Calculated properties

## monoclinic Si$_{2}$GeC$_{3}$ (No. 8)
r2SCAN meta-GGA results
unit-cell parameter a: 31.22 Å
unit cell dimension b: 3.128 Å
unit-cell parameter c: 5.416 Å
ρ: 4.204 g/cm3
average nearest-neighbor distance ⟨d$_{NN}$⟩: 1.902 Å

## orthorhombic Ni$_{3}$Rh$_{2}$ (No. 71)
DFT (PBEsol) results
unit-cell parameter a: 2.601 Å
unit cell dimension b: 3.510 Å
unit-cell parameter c: 12.81 Å
ρ: 10.84 g/cm3
average nearest-neighbor distance ⟨d$_{NN}$⟩: 2.519 Å

## cubic AlPdZrLi (No. 216)
r2SCAN meta-GGA results
unit-cell parameter a: 6.339 Å
ρ: 6.038 g/cm3
average nearest-neighbor distance ⟨d$_{NN}$⟩: 2.745 Å

## Pt3Ni2 (P-1), spins ferromagnetic
r2SCAN meta-GGA results
unit-cell parameter a: 4.651 Å
unit cell dimension b: 4.658 Å
unit-cell parameter c: 7.053 Å
ρ: 17.03 g/cm3
average nearest-neighbor distance ⟨d$_{NN}$⟩: 2.585 Å

## rhombohedral SnSc$_{2}$CdO$_{6}$ (No. 146)
r2SCAN meta-GGA results
unit-cell parameter a: 5.434 Å
unit-cell parameter c: 14.56 Å
ρ: 5.580 g/cm3
average nearest-neighbor distance ⟨d$_{NN}$⟩: 2.074 Å
distance from scandium to the closest atom in its first coordination shell: 2.057 Å
longest center-to-vertex distance in the Sc coordination polyhedron: 2.213 Å

## trigonal SnGePb$_{4}$ (No. 164), at 1 GPa
r2SCAN meta-GGA results
unit-cell parameter a: 4.628 Å
unit-cell parameter c: 23.49 Å
ρ: 7.775 g/cm3
average nearest-neighbor distance ⟨d$_{NN}$⟩: 2.835 Å
distance from lead to the closest atom in its first coordination shell: 2.732 Å
longest center-to-vertex distance in the Pb coordination polyhedron: 2.951 Å

## monoclinic PtI$_{2}$Br (No. 15), +1% biaxial strain in the (001) plane
HSE06 hybrid DFT results
unit-cell parameter a: 7.361 Å
unit cell dimension b: 12.27 Å
unit-cell parameter c: 13.32 Å
ρ: 6.005 g/cm3
average nearest-neighbor distance ⟨d$_{NN}$⟩: 2.537 Å
distance from iodine to the closest atom in its first coordination shell: 2.609 Å

## rhombohedral Ga$_{7}$P$_{5}$Sb$_{2}$ (No. 160)
DFT (PBEsol) results
unit-cell parameter a: 3.980 Å
unit-cell parameter c: 68.44 Å
ρ: 4.704 g/cm3
average nearest-neighbor distance ⟨d$_{NN}$⟩: 2.387 Å
distance from phosphorus to the closest atom in its first coordination shell: 2.337 Å
longest center-to-vertex distance in the P coordination polyhedron: 2.410 Å